Calculated properties

Task: estimate the PBEsol + Boltzmann transport with a constant mean free path result for half-Heusler ZrNiBi (after r2SCAN structural relaxation) (remark: the same calculation in r2SCAN missed its lab check).
Answer: apparent carrier density from the size of the mean Hall coefficient at 295 K 3.43 ×10²² cm⁻³ and Hall mobility at 295 K per nm of mean free path 1.38 cm²/(V s)

Task: estimate the LAK + Boltzmann transport with a constant mean free path result for Hf3Si2 (space group P4/mbm) (r2SCAN structure) (remark: the same calculation in r2SCAN missed its lab check).
Answer: apparent carrier density from the size of the mean Hall coefficient at 295 K 9.89 ×10²² cm⁻³ and Hall mobility at 295 K per nm of mean free path 0.398 cm²/(V s)

Task: estimate the r²SCAN + SOC + Boltzmann transport with a constant mean free path result for CdMo6Se8 (space group R-3) (r2SCAN structure) (remark: the same calculation in r2SCAN missed its lab check).
Answer: apparent carrier density from the size of the mean Hall coefficient at 295 K 0.629 ×10²² cm⁻³ and Hall mobility at 295 K per nm of mean free path 1.94 cm²/(V s)

Task: estimate the LAK + Boltzmann transport with a constant mean free path result for BaPd2Bi2 (space group P21/m, no. 11) (r2SCAN-relaxed structure, b < a < c) (remark: the same calculation in r2SCAN missed its lab check; without dispersion, so weakly bound layers or chains may lie too far apart; so anisotropic that a polycrystal's value can lie far from the mean).
Answer: apparent carrier density from the size of the mean Hall coefficient at 295 K 16.4 ×10²² cm⁻³ and Hall mobility at 295 K per nm of mean free path 0.202 cm²/(V s)

Task: estimate the HSE06 + Boltzmann transport with a constant mean free path result for CaNiGeH (space group P4/nmm) (r2SCAN structure) (remark: the same calculation in r2SCAN missed its lab check; so anisotropic that a polycrystal's value can lie far from the mean).
Answer: apparent carrier density from the size of the mean Hall coefficient at 295 K 1.73 ×10²² cm⁻³ and Hall mobility at 295 K per nm of mean free path 2.28 cm²/(V s)

Q: What does PBEsol + Boltzmann transport with a constant mean free path give for hcp rhenium (space group P63/mmc, no. 194) (after r2SCAN structural relaxation) (remark: the same calculation in r2SCAN missed its lab check; the lattice has imaginary phonons at 295 K in one or more functionals)?
A: The apparent carrier density from the size of the mean Hall coefficient at 295 K is 12.9 ×10²² cm⁻³ and the Hall mobility at 295 K per nm of mean free path is 0.826 cm²/(V s).

Q: What does HSE06 + Boltzmann transport with a constant mean free path give for D022 NbNi3 (after r2SCAN structural relaxation) (remark: the same calculation in r2SCAN missed its lab check)?
A: The apparent carrier density from the size of the mean Hall coefficient at 295 K is 6.44 ×10²² cm⁻³ and the Hall mobility at 295 K per nm of mean free path is 0.722 cm²/(V s).

Q: What does r²SCAN + SOC + Boltzmann transport with a constant mean free path give for Zr2Ni2In (space group P4/mbm) (r2SCAN structure) (remark: the same calculation in r2SCAN missed its lab check; so anisotropic that a polycrystal's value can lie far from the mean)?
A: The apparent carrier density from the size of the mean Hall coefficient at 295 K is 1.65 ×10²² cm⁻³ and the Hall mobility at 295 K per nm of mean free path is 2.43 cm²/(V s).

Q: What does r²SCAN + SOC + Boltzmann transport with a constant mean free path give for CaRhIn4 (space group Pmma, no. 51) (structure optimized with r2SCAN, axes chosen so that a > c > b) (remark: the same calculation in r2SCAN missed its lab check)?
A: The apparent carrier density from the size of the mean Hall coefficient at 295 K is 0.893 ×10²² cm⁻³ and the Hall mobility at 295 K per nm of mean free path is 2.33 cm²/(V s).

Q: What does r²SCAN + SOC + Boltzmann transport with a constant mean free path give for SrCa2In2Ge (space group Cmcm) (r2SCAN structure, axes a < b < c) (remark: the same calculation in r2SCAN missed its lab check; so anisotropic that a polycrystal's value can lie far from the mean)?
A: The apparent carrier density from the size of the mean Hall coefficient at 295 K is 0.420 ×10²² cm⁻³ and the Hall mobility at 295 K per nm of mean free path is 4.34 cm²/(V s).

Task: estimate the LAK + Boltzmann transport with a constant mean free path result for AgO (silver(II) oxide) (space group P42/mmc, no. 131) (after r2SCAN structural relaxation) (remark: the same calculation in r2SCAN missed its lab check).
Answer: apparent carrier density from the size of the mean Hall coefficient at 295 K 6.55 ×10²² cm⁻³ and Hall mobility at 295 K per nm of mean free path 0.533 cm²/(V s)

Task: estimate the r²SCAN + Boltzmann transport with a constant mean free path result for fcc thallium (after r2SCAN structural relaxation) (remark: this method missed its lab check; the lattice has imaginary phonons at 295 K in one or more functionals).
Answer: apparent carrier density from the size of the mean Hall coefficient at 295 K 6.78 ×10²² cm⁻³ and Hall mobility at 295 K per nm of mean free path 1.14 cm²/(V s)

Q: What does r²SCAN + Boltzmann transport with a constant mean free path give for Rb2Zn5Sb4 (space group Cmcm, no. 63) (r2SCAN-relaxed structure, b < a < c) (remark: this method missed its lab check; without dispersion, so weakly bound layers or chains may lie too far apart; its Fermi surface is small, so slight doping could change this greatly; it has a gap, or nearly one, in some functional, so may be no metal; the bands' parts of the mean Hall coefficient nearly cancel, so unequal scattering could change even its sign; so anisotropic that a polycrystal's value can lie far from the mean)?
A: The apparent carrier density from the size of the mean Hall coefficient at 295 K is 0.0340 ×10²² cm⁻³ and the Hall mobility at 295 K per nm of mean free path is 3.08 cm²/(V s).

Q: What does HSE06 + Boltzmann transport with a constant mean free path give for NaSi6 (space group Cmcm, no. 63) (crystal structure from r²SCAN, cell edges a, b, c in order of increasing length) (remark: the same calculation in r2SCAN missed its lab check; so anisotropic that a polycrystal's value can lie far from the mean)?
A: The apparent carrier density from the size of the mean Hall coefficient at 295 K is 0.977 ×10²² cm⁻³ and the Hall mobility at 295 K per nm of mean free path is 2.71 cm²/(V s).

Q: What does r²SCAN + Boltzmann transport with a constant mean free path give for YPd2Ga (space group Pnma, no. 62) (r²SCAN geometry, cell setting with c < b < a) (remark: this method missed its lab check)?
A: The apparent carrier density from the size of the mean Hall coefficient at 295 K is 2.13 ×10²² cm⁻³ and the Hall mobility at 295 K per nm of mean free path is 1.76 cm²/(V s).

Task: estimate the PBEsol + Boltzmann transport with a constant mean free path result for SnNb3S6 (space group P6322) (r2SCAN structure) (remark: the same calculation in r2SCAN missed its lab check; so anisotropic that a polycrystal's value can lie far from the mean).
Answer: apparent carrier density from the size of the mean Hall coefficient at 295 K 0.596 ×10²² cm⁻³ and Hall mobility at 295 K per nm of mean free path 2.85 cm²/(V s)